Simulation summary

Task: estimate the DFT (PBEsol) result for ordered Si$_{0.5}$Ge$_{0.125}$Sn$_{0.375}$ (No. 160) (under biaxial strain of +2% in the (0001) plane) (remark: doubtful).
Answer: E$_{strained}$ − E$_{unstrained}$ 7.407 meV atom⁻¹